First-principles data

[DFT (PBEsol)] HfTiZrNi₄Sb₄ (I4̄): bulk modulus = 124 GPa
[PET-OMat-S (machine-learned potential)] HfNbN₂ (P6̄m2), superlattice period 1 + 1: bulk modulus = 288 GPa
[DFT (PBEsol)] TiTa3Si2 (Fmm2): bulk modulus = 209 GPa
[DFT (PBEsol)] Na₂Li₂CaP₂ (R3̄m): bulk modulus = 38 GPa
[MACE-MPA-0 (machine-learned potential)] SrAl₂PtPb (I4mm): bulk modulus = 52 GPa
[PET-OMAD-S (machine-learned potential)] TiAu₄ (I4/mmm): bulk modulus = 154 GPa
[DFT (PBEsol)] YScIn₂N₄ (R3̄m): bulk modulus = 183 GPa
[MACE-MPA-0+D3(BJ) (machine-learned potential)] AsP5 (Cm): bulk modulus = 33 GPa
[PET-OMat-S (machine-learned potential)] VNi₂Si₂ (I4/mmm): bulk modulus = 179 GPa
[DFT (PBEsol)] BaIr₂As₂ (I4/mmm): bulk modulus = 96 GPa
[PET-OMat-S (machine-learned potential)] LaRhAl₄Si₂ (P4/mmm): bulk modulus = 95 GPa
[hybrid DFT (HSE06)] TaAgPd (Ama2): bulk modulus = 191 GPa
[vdW-DF2] MgLu3Y2 (P4/mmm): bulk modulus = 41 GPa
[DFT (PBEsol)] Mn₄Co₃Ni (P4/mmm): bulk modulus = 205 GPa
[PET-OMat-S+D3(BJ) (machine-learned potential)] TeAsBr (P3m1): bulk modulus = 22 GPa
[DFT (PBEsol)] MoAsP (C2/m): bulk modulus = 169 GPa
[PET-MAD-S 1.6 (machine-learned potential)] GaIn₂P₃ (Imm2): bulk modulus = 69 GPa
[SevenNet-l3i5 (machine-learned potential)] RuCuP (F4̄3m): bulk modulus = 159 GPa
[rVV10] HfPt₂Te₆ (R3̄): bulk modulus = 34 GPa
[DFT (PBEsol)] MgBe₃Se₄ (P6₃mc): bulk modulus = 69 GPa
[PET-OMat-S (machine-learned potential)] ReTiB₂ (Amm2): bulk modulus = 272 GPa
[DFT (PBEsol)] ordered Ba₀.₂₅Sr₀.₇₅LiSb (C2/m): bulk modulus = 35 GPa
[hybrid DFT (HSE06)] Hf₂V₃Co (R3̄m): bulk modulus = 182 GPa
[WC] BaMg₂P₂O₈ (P3̄): bulk modulus = 75 GPa